Formula & Space group & Case & Functional & Remark & Result \\
\hline
HfTi$_2$N$_3$ & No. 164 & - & PBE & - & DOS within ~0.4 eV of E$_F$ 0.362 states/eV per atom \\
Ta2NbN3 & Pmc21 & neutral Nb vacancy, 24-atom cell & PBE & - & DOS within ~0.4 eV of E$_F$ 0.249 states/eV per atom \\
InGa$_3$Te$_4$ & No. 156 & indium-site lead (Pb$_\text{In}$), 1/4 substitution & PBE+D3(BJ) & - & DOS within ~0.4 eV of E$_F$ 0.098 states/eV per atom \\
TaWSe$_4$ & No. 59 & - & AM05 & doubtful & DOS within ~0.4 eV of E$_F$ 0.453 states/eV per atom \\
Zr$_2$TiN$_3$ & No. 71 & nitrogen-site oxygen (O$_\text{N}$) (site 1 of 2), O doping level: 16.7% & WC & - & DOS within ~0.4 eV of E$_F$ 0.399 states/eV per atom \\
Ta$_3$W$_4$ & No. 146 & neutral tungsten on the tantalum site (W$_\text{Ta}$), supercell size: 35 atoms & PBE & - & DOS within ~0.4 eV of E$_F$ 0.568 states/eV per atom \\
Ga$_2$AlPSb$_2$ & No. 156 & - & LDA & - & DOS within ~0.4 eV of E$_F$ 0.056 states/eV per atom \\
Rh (rhodium) & No. 225 & iron at a substitutional site (Fe$_\text{Rh}$), Fe doping level: 6.25% & PBEsol & - & DOS within ~0.4 eV of E$_F$ 1.294 states/eV per atom; spin polarization around the Fermi energy 2.54 %; total spin moment per cell 2.25 Bohr magnetons; maximum local spin moment 2.776 Bohr magnetons \\
alpha-tantalum hemicarbide & No. 164 & carbon-site phosphorus (P$_\text{C}$), 1/9 substitution & PBE & - & DOS within ~0.4 eV of E$_F$ 0.320 states/eV per atom \\
NaAlSi & No. 129 & - & BLYP & - & DOS within ~0.4 eV of E$_F$ 0.148 states/eV per atom \\
Hf2CN & R-3m & neutral Hf vacancy, 52-atom cell & PBE & - & DOS within ~0.4 eV of E$_F$ 0.188 states/eV per atom \\
HfTiSiGe & No. 47 & germanium-site gallium (Ga$_\text{Ge}$), Ga doping level: 25% & revPBE & - & DOS within ~0.4 eV of E$_F$ 0.603 states/eV per atom \\
rutile-type rhodium dioxide & - & neutral vacant rhodium site (Va$_\text{Rh}$), supercell size: 24 atoms & PBE & - & DOS within ~0.4 eV of E$_F$ 0.710 states/eV per atom \\
GeSi14C & P3m1 & Ga substituting for Ge, 1 in 4 & PBEsol & - & DOS within ~0.4 eV of E$_F$ 0.096 states/eV per atom \\
Si$_4$C$_3$Ge & No. 38 & germanium-site arsenic (As$_\text{Ge}$), 1/4 substitution & PBEsol & - & DOS within ~0.4 eV of E$_F$ 0.108 states/eV per atom \\
Ti2Pd3 & Cmcm & - & PBEsol & - & DOS within ~0.4 eV of E$_F$ 0.895 states/eV per atom \\
BiSb$_3$Te$_6$ & No. 8 & neutral vacant tellurium site (Va$_\text{Te}$) (next to 2 Bi), supercell size: 30 atoms & PBE+D3(BJ) & doubtful: the average over energy may be far from the value at the Fermi level itself, and can even change the other way & DOS within ~0.4 eV of E$_F$ 0.243 states/eV per atom \\
FeNiB$_2$ & No. 38 & - & PBEsol & - & DOS within ~0.4 eV of E$_F$ 0.459 states/eV per atom; spin polarization around the Fermi energy -4.66 %; maximum local spin moment 0.938 Bohr magnetons \\
osbornite (titanium nitride) & - & nitrogen-site carbon (C$_\text{N}$), 1/16 substitution & PBEsol & - & DOS within ~0.4 eV of E$_F$ 0.404 states/eV per atom \\
ZrTa$_3$C$_4$ & No. 11 & neutral vacant carbon site (Va$_\text{C}$) (next to 5 Ta and 1 Zr), supercell size: 32 atoms & PBE & - & DOS within ~0.4 eV of E$_F$ 0.317 states/eV per atom \\
lautite (CuAsS) & No. 62 & arsenic-site antimony (Sb$_\text{As}$), 1/8 substitution & PBE & - & DOS within ~0.4 eV of E$_F$ 0.103 states/eV per atom \\
MnP-type platinum silicide & - & platinum-site palladium (Pd$_\text{Pt}$), 1/16 substitution & LDA & - & DOS within ~0.4 eV of E$_F$ 0.249 states/eV per atom \\
HfSiTe (hafnium silicon telluride) & - & ultrathin sheet, biaxially strained in-plane by +0.5% & rev-vdW-DF2 & doubtful & DOS within ~0.4 eV of E$_F$ 0.266 states/eV per atom \\
CdZnPF & No. 187 & phosphorus-site selenium (Se$_\text{P}$), 1/8 substitution & LDA & - & DOS within ~0.4 eV of E$_F$ 0.051 states/eV per atom \\